bond-switch-generated a-SiO2 of normal density, one CO2 molecule, bottleneck of the migration path in one cell (ring of 7 Si, 7 O), centred 2.5 Å from the nearest unperturbed host atom, with a shortest contact of 2.49 Å between O and O
functional: r2SCAN on r2SCAN+rVV10 geometries
remark: not checked against measurements; the glass is a bond-switching model
ETS − E_gas for permeation (TS: highest point of the easiest path through the glass, gas: free-gas reference state): 0.82 eV
migration energy Em (deepest site to the peak of the lowest-barrier path across the glass): 1.04 eV